We ran HSE06 hybrid DFT on a (001)-oriented surface of NaAsS₂ (space group C2/c) (11.0 Å film) and found that its electron affinity is 3.65 eV.
We ran r2SCAN meta-GGA on a neutral oxygen interstitial in ordered Sn₀.₀₆₂₅Si₀.₄₃₇₅Ge₀.₅ (space group P3m1) (32-atom cell, from the pure elements) and found that its defect formation energy is -2.28 eV.